reaction CH3C(CH2)CH2* → tmm* + H* on Al/Cu-terminated η2-CuAl(001) (axes b < c < a), tmm: trimethylenemethane / harmonic transition-state theory on r2SCAN+rVV10//rev-vdW-DF2 (remark: the same calculation in rev-vdW-DF2 missed its lab check on barriers; the barrier may be too low, as DFT didn't follow the whole path) / log10 k_f(200 °C) in s⁻¹: 3.8 / log10 k_f(300 °C) in s⁻¹: 5.3 / log10 k_f(400 °C) in s⁻¹: 6.3 / common logarithm of the rate constant of the back reaction in s⁻¹ per site, at 300 °C and unit coverages: 3.3